Crystal & Symmetry & Functional & Magnetization M [μB per atom] \\
\hline
orthorhombic AlCo6Ti5 & Immm & r2SCAN & 0.40 \\
orthorhombic IrYGe2 & Immm & r2SCAN & 0.00 \\